Computed values

MGGAC run on monoclinic silver metaborate (space group C2/c, No. 15) finished: calculated bandgap energy = 2.09 eV
r²SCAN run on monoclinic ScGaSb₂S₆ (space group Pm, No. 6) (remark: doubtful: it relaxed to a cell whose proportions differ from the given one's by over 8%) finished: electron band mass = 0.86 m_0
v2-sregTM run on trigonal Nb₄S₃Se₅ (space group P3m1, No. 156), uniaxial [1-100] strain of -2.4% finished: density of states within about 0.4 eV of the Fermi energy = 0.713 states/eV per atom
GGA-PBEsol run on BaNi3Zn2 (space group P6/mmm) finished: bulk modulus = 101 GPa
GGA-PBEsol run on Mg3Cu2In (space group P4/mmm) finished: calculated bandgap energy = 0.00 eV
GGA-PBEsol run on tetragonal Co₃Ga (space group I4/mmm, No. 139) finished: mean atomic volume = 11.0 Å3/atom
LDA run on monoclinic Zr₂VCN₂ (space group Cm, No. 8) (remark: doubtful: it includes the strain energy of another functional's geometry) finished: enthalpy of formation = -1.12 eV atom⁻¹
r²SCAN run on rhombohedral CuAlF₆ (space group R-3, No. 148) (remark: without LO-TO splitting) finished: top zone-centre optical mode = 636 cm⁻¹
PBE0 run on Zr3PbO8 (space group P-43m) finished: calculated bandgap energy = 4.65 eV
GGA-PBEsol run on Zr2Zn2GaSn (space group P-6m2) finished: elastic stiffness constant C33 = 152.8 GPa, elastic stiffness constant C44 = 84.81 GPa, direction-averaged Drude plasma frequency = 3.847 eV, ħω_p,ab = 2.212 eV, bare c-axis plasma frequency ω_p,c = 5.883 eV, ρ_0λ averaged over transport directions = 19.99 10⁻¹⁶ Ω m²
r²SCAN run on rhombohedral CaAg₄Sb₂ (space group R-3m, No. 166) (remark: without LO-TO splitting) finished: top zone-centre optical mode = 161 cm⁻¹
DD-PBE0 run on AuAgCl6 (space group R-3), -1% biaxial strain in the (0001) plane (remark: doubtful: the step to a band edge, which was taken from another method's bands, may not hold here) finished: calculated bandgap energy = 1.33 eV
HSE run on monoclinic Rb₂SnCd₂Te₄ (space group C2/m, No. 12) finished: calculated minimum direct band gap = 1.757 eV
LDA run on trigonal SnSi₄C₅ (space group P3m1, No. 156) finished: hole effective mass (harmonic mean over directions) = 0.608 m_0
r²SCAN run on Sr2AuO4 (space group I4/mmm) finished: density = 6.990 g/cc, ⟨d_NN⟩ = 2.137 Å, lattice parameter a = 4.101 Å, cell length c = 12.32 Å, ⟨d⟩ from the Au site to its 6 NNs = 2.042 Å
GGA-PBEsol run on orthorhombic Mo₂TiSi₃ (space group Amm2, No. 38) finished: lowest Γ-point phonon frequency excluding acoustic modes (imaginary reported as negative) = 97.76 cm⁻¹
HSE run on tetragonal CaYS₂ (space group P4/mmm, No. 123) finished: density of states within about 0.2 eV of the Fermi energy = 0.222 states/eV per atom, ⟨v_F⟩ = 10.29 10⁵ m/s
GGA-PBEsol run on tetragonal Sr₂Au₂CoO₂S₂ (space group I4/mmm, No. 139) finished: lowest Γ-point phonon frequency excluding acoustic modes (imaginary reported as negative) = -68.18 cm⁻¹
GGA-PBEsol run on trigonal Ti₂Os (space group P-3m1, No. 164) finished: enthalpy of formation = -0.48 eV atom⁻¹
HISS run on monoclinic Sr₂CdB₂O₆ (space group C2/m, No. 12) finished: Hill-averaged shear modulus G_H = 44.97 GPa, isotropic Young's modulus in the Voigt–Reuss–Hill (VRH) scheme = 118.3 GPa, frequency of the highest optical mode at Γ in the computed cell = 1322 cm⁻¹, Poisson's ratio ν_H in the Hill approximation = 0.315, longitudinal wave velocity of the polycrystalline aggregate = 5.771 km/s, speed of sound (shear waves, polycrystal) = 2.998 km/s
LDA run on monoclinic ZrTaPd₁₀ (space group C2/m, No. 12) (remark: doubtful: it includes the strain energy of another functional's geometry) finished: enthalpy of formation = -0.51 eV atom⁻¹
r²SCAN+SOC run on tetragonal BaAuGa₃ (space group I4mm, No. 107) finished: mean atomic volume = 22.5 Å3/atom
MACE-MPA-0 (machine-learned potential) run on orthorhombic Cu₂GeSSe₂ (space group Cmc2₁, No. 36), biaxially strained by -1.2% in the (010) plane finished: mean atomic volume = 20.8 Å3/atom
MS2 run on monoclinic GaAlP₂ (space group P2₁/m, No. 11) (remark: doubtful: it includes the strain energy of another functional's geometry) finished: enthalpy of formation = -0.39 eV atom⁻¹
optB86b-vdW run on Ti2CSi (space group P63/mmc), +1% biaxial strain in the (0001) plane finished: density of states within about 0.2 eV of the Fermi energy = 0.397 states/eV per atom, ΔE vs. the undeformed cell = 2.475 meV atom⁻¹, ⟨σ_∥⟩ (tension positive) = 3.115 GPa
MS2 run on hexagonal HfSc₂B₆ (space group P6/mmm, No. 191) finished: density of states within about 0.2 eV of the Fermi energy = 0.225 states/eV per atom
GGA-PBEsol run on orthorhombic MgZr₂O₅ (space group Cmcm, No. 63) finished: static k value = 13.6
WC run on orthorhombic Cr₂Ir (space group Cmcm, No. 63), [100]–[010] shear strain: +3.38% finished: density of states within about 0.2 eV of the Fermi energy = 1.188 states/eV per atom
HSE run on Ge2HfO4 (space group P42/mbc) finished: calculated bandgap energy = 2.84 eV
GGA-PBEsol run on tetragonal HfIr (space group P4/mmm, No. 123), at the lattice parameters of NbIr finished: lowest Γ-point phonon frequency excluding acoustic modes (imaginary reported as negative) = 128.7 cm⁻¹
GGA-PBEsol run on monoclinic MgCd₂SeSTe (space group Cm, No. 8), biaxially strained by +2% in the (001) plane finished: lowest Γ-point phonon frequency excluding acoustic modes (imaginary reported as negative) = 46.66 cm⁻¹
GGA-PBEsol run on KNaLi2Be4P4 (space group C2/m) finished: mean atomic volume = 16.0 Å3/atom